Calculated properties

At the r²SCAN level, LiBa2Ag16(0001) (R3m) shows a surface energy of 0.78 J/m2.
At the r²SCANh level, Sr4Ag6HgCd(AsO4)6 (P-1) shows a computed least direct gap of 2.36 eV, a computed band gap with spin-orbit coupling of 2.34 eV and a density of 5.80 g/cm³.